Simulation summary

| compound | symmetry | case | functional | remark | result | experiment |
|---|---|---|---|---|---|---|
| Ti₅SiN₈ | #82 | +1% uniaxial deformation along [100] | GFN1-xTB (tight binding) | - | volume 10.6 Å³ per atom | - |
| β-BeO | - | biaxially strained by +2% in the (001) plane | GW (G₀W₀@PBE) | - | theoretical smallest direct gap 9.662 eV | unstrained BeO (P63mc): band gap = 10.6 eV |
| Sr₂CdGeO₅ | #25 | in the Ba₂CdGeO₅ lattice | DFT (r2SCAN) | - | density of states within about 0.2 eV of the Fermi level 0.133 states/eV per atom | - |
| SnO | F-43m | - | rev-vdW-DF2 | - | formation energy -0.97 eV per atom | SnO (romarchite, P4/nmm): formation enthalpy = -285.8 kJ/mol |
| ferroelectric LiNbO₃ | - | biaxially strained by +1.5% in the (0001) plane | DFT (LDA) | - | strain normal to the (0001) plane -0.920 % | - |
| WMoTe4 | P21/m | +0.8% biaxial strain in the (001) plane | PBE+D3(BJ) | - | longest distance from Mo to its first shell of neighbours 2.896 Å; strain normal to the (001) plane -0.807 % | - |
| BaSrTi2O6 | P4/mmm | - | DFT (PBE) | - | formation energy -3.11 eV per atom | - |
| Sr₆SnPbO₂ | #225 | - | SevenNet-0 (machine-learned potential) | - | volume 28.2 Å³ per atom | - |
| CdMn₃Te₄ | #164 | - | DFT (r2SCAN) | not the ground state | magnetic moment 1.82 μB per atom | - |
| Ti₃CN₂ | #12 | C2/m configuration | DFT (PBEsol) | - | theoretical band gap 0.00 eV | - |
| Bi₂RuFeO₆ | #146 | -0.8% uniaxial deformation along [0001] | DFT (r2SCAN) | - | volume 12.5 Å³ per atom | - |
| Ba₂TiRuO₆ | #12 | - | DFT (PBE) | - | magnetic moment 0.19 μB per atom | - |
| InScN2 | Pna21 | - | DFT (PBE) | - | volume 15.5 Å³ per atom | - |
| Rb2MnHgF6 | Fm-3m | - | DFT (PBEsol) | - | formation energy -2.28 eV per atom | - |
| ordered Ge₀.₂₅Si₀.₇₅ | #156 | - | DFT (PBE) | - | volume 21.1 Å³ per atom | - |
| WRuIr₂O₈ | #65 | biaxially strained by -1% in the (010) plane | DFT (PBE) | - | lattice constant a 6.438 Å; lattice constant b 6.674 Å; lattice constant c 6.126 Å; density 10.06 g/cm³; mean distance to the nearest neighbour 1.951 Å; shortest distance from Ir to its first shell of neighbours 1.989 Å | - |
| ordered Ba₀.₅Sr₀.₅ZrO₃ | #38 | +1.2% uniaxial deformation along [001] | hybrid DFT (HSE06) | - | theoretical smallest direct gap 5.127 eV | - |
| ordered GeS₀.₂₅Se₀.₅Te₀.₂₅ | #6 | - | DFT (LDA) | - | electron effective mass 0.33 electron masses | - |
| AlCu | #187 | uniaxial [11̄00] strain of +2%, laterally clamped | DFT (PBE) | - | density of states within about 0.2 eV of the Fermi level 0.251 states/eV per atom; mean Fermi velocity 8.551 10⁵ m/s; energy relative to the unstrained cell 2.400 meV/atom; uniaxial stress, positive in tension 2.964 GPa | - |
| PtCu₆ | #166 | pressure: 2.5 GPa | DFT (r2SCAN) | - | density of states within about 0.2 eV of the Fermi level 0.310 states/eV per atom | - |
| NbWAl6 | P4/mmm | - | DFT (PBEsol) | - | formation energy -0.27 eV per atom | - |
| ordered Mg₀.₅Cd₀.₅S | #160 | - | RPBE | - | volume 25.7 Å³ per atom | - |
| Sr₃ZnO₄ | #221 | - | DFT (PBEsol) | - | shear modulus (Hill average) 60.27 GPa; Young's modulus (Hill average) 150.9 GPa; elastic constant C11 197.1 GPa; elastic constant C12 53.45 GPa; elastic constant C44 53.61 GPa; Poisson's ratio (Hill average) 0.252 | - |
| ordered Si₀.₅Ge₀.₅ | #8 | biaxially strained by +2% in the (001) plane | DFT (PBE) | - | volume 22.8 Å³ per atom | - |